DFT results

B3LYP-D4/C-PCM run on breaking of the Y-O bond in a cluster model of Y2O3, YCl2(H2O)-OY(OH)2(H2O), by HF with H3O⁺ participation in the aqueous phase, 3 further explicit waters, etchant at 1 mol/L, its parts already together, a path on which the metal first binds the new group (remark: this method missed its lab check; the metal has fewer neighbors than in many solids, so may react far more easily than its film; the metal may hold too few waters; ωB97M-V's barriers on metals are below measured ones; forms with a further bridge, which can be much lower, were left out) finished: increase in Gibbs energy at 25 °C across the pair of points setting the barrier in ωB97M-V = 52.2 kJ mol⁻¹
B3LYP-D4/C-PCM run on aqueous cleavage of the Si-O bond of Si(CH3)-O at a corner of the cage Si4O6, whose other corners bear H (a cluster model of a low-k organosilicate) by H3PO4, 3 further explicit waters, etchant at 1 mol/L, associative path (remark: this method missed its lab check) finished: increase in Gibbs energy at 25 °C across the pair of points setting the barrier in ωB97M-V = 60.8 kJ mol⁻¹
B3LYP-D4/C-PCM run on breaking of the Al-N bond in a cluster model of AlN, Al(OH)2(H2O)-NHAl(OH)2(H2O), by HF with H3O⁺ participation in the aqueous phase, 3 further explicit waters, etchant at 1 mol/L, its parts already together, a path on which the metal first binds the new group (remark: this method missed its lab check; the metal has fewer neighbors than in many solids, so may react far more easily than its film; the metal may hold too few waters; ωB97M-V's barriers on metals are below measured ones; forms with a further bridge, which can be much lower, were left out) finished: increase in Gibbs energy at 25 °C across the pair of points setting the barrier in ωB97M-V = 71.5 kJ mol⁻¹
B3LYP-D4/C-PCM run on aqueous cleavage of the Sn-O bond of Sn(CH3)(OH)2-OSn(OH)2CH3 (a cluster model of a tin-oxo resist) by Cl⁻, 3 further explicit waters, etchant at 1 mol/L, a path on which the metal first binds the new group (remark: this method missed its lab check; the metal has fewer neighbors than in many solids, so may react far more easily than its film; the metal may hold too few waters; ωB97M-V's barriers on metals are below measured ones; forms with a further bridge, which can be much lower, were left out) finished: increase in Gibbs energy at 25 °C across the pair of points setting the barrier in ωB97M-V = 30.7 kJ mol⁻¹
B3LYP-D4/C-PCM run on the aqueous oxidation of the Si-Si bond of SiH2(OH)-Si(SiH3)(GeH3)2 (a cluster model of SiGe) by HO2⁻, 3 further explicit waters, etchant at 1 mol/L, multistep oxidation (remark: this method missed its lab check) finished: increase in Gibbs energy at 25 °C across the pair of points setting the barrier in ωB97M-V = 35.3 kJ mol⁻¹
B3LYP-D4/C-PCM run on aqueous cleavage of the Si-O bond of Si(C(CH3)3)(OH)2-OSiH3 (a cluster model of a low-k film or a silane's monolayer) by F⁻, 3 further explicit waters, etchant at 1 mol/L, associative path (remark: this method missed its lab check) finished: increase in Gibbs energy at 25 °C across the pair of points setting the barrier in ωB97M-V = 102.5 kJ mol⁻¹
B3LYP-D4/C-PCM run on the aqueous cleavage of the B-N bond of B(OH)2-NHBH2 (a cluster model of boron nitride) by HF2⁻, 3 further explicit waters, etchant at 1 mol/L, associative path (remark: this method missed its lab check) finished: increase in Gibbs energy at 25 °C across the pair of points setting the barrier in ωB97M-V = 73.0 kJ mol⁻¹
B3LYP-D4/C-PCM run on Ga–N bond cleavage in Ga(OH)2(H2O)-NH2 (a cluster model of GaN) by HF in aqueous solution, 3 further explicit waters, etchant at 1 mol/L, a path on which the metal first binds the new group (remark: this method missed its lab check; the metal has fewer neighbors than in many solids, so may react far more easily than its film; the metal may hold too few waters; ωB97M-V's barriers on metals are below measured ones) finished: increase in Gibbs energy at 25 °C across the pair of points setting the barrier in ωB97M-V = 46.9 kJ mol⁻¹